Simulation summary

DFT-HSE06 run on NiZrF6 (Fm-3m, cubic), -0.75% biaxial strain parallel to (001) (remark: without LO-TO splitting) finished: highest phonon wavenumber at q = 0 (without LO–TO splitting) = 682 cm-1
DFT-r2SCAN run on WPdPt (Cmcm, orthorhombic) (remark: without LO-TO splitting) finished: highest phonon wavenumber at q = 0 (without LO–TO splitting) = 233 cm-1
DFT-PBEsol run on HfVO4 (I41md) (remark: without LO-TO splitting) finished: highest phonon wavenumber at q = 0 (without LO–TO splitting) = 795 cm-1
PET-OMat-S (machine-learned potential) run on In7NAs6 (R3, rhombohedral) (remark: without LO-TO splitting) finished: highest phonon wavenumber at q = 0 (without LO–TO splitting) = 424 cm-1
DFT-PBEsol run on TiAgZn2 (Fm-3m, cubic) (remark: without LO-TO splitting) finished: highest phonon wavenumber at q = 0 (without LO–TO splitting) = 242 cm-1
DFT-r2SCAN run on SrMgPtGe2 (I-4m2), +0.75% biaxial strain in the (001) plane (remark: without LO-TO splitting) finished: highest phonon wavenumber at q = 0 (without LO–TO splitting) = 287 cm-1
DFT-r2SCAN run on Ag4ZrTe3S (Cm, monoclinic) (remark: without LO-TO splitting) finished: highest phonon wavenumber at q = 0 (without LO–TO splitting) = 357 cm-1
DFT-PBEsol run on B2 RuSi, uniaxial [111] strain of -2.4% (remark: without LO-TO splitting) finished: highest phonon wavenumber at q = 0 (without LO–TO splitting) = 301 cm-1
DFT-HSE06 run on L12 Ni3Ge, -3% biaxial strain parallel to (111) (remark: without LO-TO splitting) finished: highest phonon wavenumber at q = 0 (without LO–TO splitting) = 342 cm-1
DFT-PBEsol run on Zn2HgSe2Te (Cm, monoclinic), +0.75% [100]/[010] shear strain (remark: without LO-TO splitting) finished: highest phonon wavenumber at q = 0 (without LO–TO splitting) = 209 cm-1
PET-OMat-S (machine-learned potential) run on InGa2BP4 (R3m, rhombohedral) (remark: without LO-TO splitting) finished: highest phonon wavenumber at q = 0 (without LO–TO splitting) = 707 cm-1
DFT-PBEsol run on MgSc3O (Pm-3m, cubic), +4.5% [110]/[001] shear strain (remark: without LO-TO splitting) finished: highest phonon wavenumber at q = 0 (without LO–TO splitting) = 422 cm-1